| compound | method | result |
|---|---|---|
| B(iPr)(N(C)CC(F)(F)F)2, 450 °C | PBE-D3 | reaction energy on oxide -0.56 eV; log10 of the selectivity for oxide 2.35; log10 of the exposure that coats the hole, in Pa·s 7.54; log10 of the slower surface's coated share -1.87 |
| trimethyl trithioborate (250 °C) | PBE-D3 | reaction energy on oxide -0.35 eV; log10 of the selectivity for oxide -1.34 |